First-principles data

orthorhombic V2TiC (Cmcm) by HISS+SOC -> atomic volume 11 Å³ per atom
tetragonal HfGeS4 (I41/a) by r2SCAN -> atomic volume 19 Å³ per atom
monoclinic SnRbH (P21/m) by HSE12 -> theoretical lowest direct bandgap 1.139 eV
Sc3Pd2Mg (P4/mmm), on the lattice of Sc3Pd2Zn by r2SCAN (remark: doubtful: the average over energy may be far from the value at the Fermi level itself, and can even change the other way) -> electronic density of states near the Fermi level (within about 0.2 eV) 0.589 states/eV per atom